Crystal, Symmetry, Case, Functional, N(E) within ~0.2 eV of EF [states/eV per atom]
trigonal Hf2TiSe3Te3, P3m1, P = 2 GPa, rVV10, 0.317
cubic vanadium silicide VSi, P213, -, vdW-DF3-opt2, 0.503
orthorhombic niobium tungsten oxide NbWO5, Amm2, -, HISS+SOC, 0.150
monoclinic sodium nickel titanium sulfide NaNiTiS4, Cm, P = 2.5 GPa, HSE06, 0.365